Calculated properties

spinel ZnGa2O4, evaluated at temperature T = 600 K / r²SCAN / lattice thermal conductivity κ_L: 10 W/(m K) / lattice thermal conductivity without isotope scattering: 11 W/(m K) / lattice thermal conductivity at a crystallite size of 100 nm: 6.0 W/(m K) / phonon thermal diffusivity: 2.8 mm²/s / volumetric heat capacity at constant volume: 3.71 MJ/(m³ K) / specific-heat-weighted anharmonic phonon linewidth in percent of frequency: 3.6
LaMg2ZnP3 (lanthanum magnesium zinc phosphide) [P63/mmc, No. 194], evaluated at temperature T = 300 K / r²SCAN / frequency below which phonons contribute 50% of κ_L in 100 nm grains: 84 cm-1 / frequency below which phonons contribute 90% of κ_L in 100 nm grains: 186 cm-1
SrSn(PO4)2 [C2/m, No. 12] / r²SCAN (remark: has imaginary modes; without LO-TO splitting) / highest phonon wavenumber at q = 0 (without LO–TO splitting): 1202 cm-1
MgHgSe2 (magnesium mercury selenide) [Pmn21, No. 31], positive charge carriers (holes) / HSE06+SOC / maximum PF/τ at 300 K: 4.5 ×10¹⁰ W/(m K² s) / maximum PF/τ at 600 K: 12 ×10¹⁰ W/(m K² s) / maximum PF/τ at 900 K: 23 ×10¹⁰ W/(m K² s)
RbCeSe2 (rubidium cerium selenide) [R-3m, No. 166] / r2SCAN+rVV10 / root-mean-square displacement of rubidium along the c axis at 298 K: 0.118 angstrom / rms displacement of Rb perpendicular to c at 298 K: 0.137 angstrom / root-mean-square displacement of cerium along the c axis at 298 K: 0.105 angstrom / rms displacement of Ce perpendicular to c at 298 K: 0.085 angstrom / root-mean-square displacement of selenium along the c axis at 298 K: 0.104 angstrom / rms displacement of Se perpendicular to c at 298 K: 0.099 angstrom
NiPS4 [P-1] / r2SCAN+rVV10 / largest phonon frequency in the Brillouin zone: 629 cm-1 / highest zone-center longitudinal optical phonon frequency: 629 cm-1 / mean vibrational frequency: 266 cm-1 / Debye temp. (from avg. phonon frequency): 511 K / maximum phonon gap: 100 cm-1 / zero-point energy: 49.5 meV atom⁻¹
ScInS2 [R-3m] / r²SCAN / ν of the strongest IR band: 219 cm-1 / maximum IR mode intensity: 1984 km/mol / total integrated IR intensity: 3126 km/mol / highest LO frequency of the IR-active modes: 363 cm-1
La5Y3O12 [I212121], at 300 K / r²SCAN / lattice thermal conductivity κ_L: 5.6 W/(m K) / lattice thermal conductivity without isotope scattering: 5.6 W/(m K) / lattice thermal conductivity at a crystallite size of 100 nm: 3.1 W/(m K) / phonon thermal diffusivity: 2.7 mm²/s / volumetric heat capacity at constant volume: 2.06 MJ/(m³ K) / specific-heat-weighted anharmonic phonon linewidth in percent of frequency: 2.1